{"compound": "half-Heusler AuBiCa(110) slab", "system": "film thickness 19.4 Å", "method": "PBEsol", "surface energy [J/m2]": 0.8}
{"compound": "S2SbTe3Y6(010) slab", "space_group": "C2/m, no. 12", "system": "film thickness 18.5 Å", "method": "HISS", "remark": "doubtful: it includes the strain energy of another functional's geometry", "surface energy [J/m2]": 1.0}